First-principles data

According to rev-vdW-DF2, solid W(C11H19N2)2(NtBu)Cl2 (C11H19N2 has SMILES CC(C)(C)c1cc(C(C)(C)C)[n-]n1) (molecular crystal, space group P21/c, 4 formula units per primitive cell, hypothetical packing copied from the Mo analogue, an ordered model of a disordered crystal) has an average tungsten–chlorine bond length of 2.420 Å, an average tungsten–nitrogen bond length of 2.031 Å, a shortest intermolecular C···H distance of 2.71 Å, a closest approach of hydrogen atoms in different molecules of 2.15 Å and a shortest intermolecular Cl···H distance of 2.90 Å.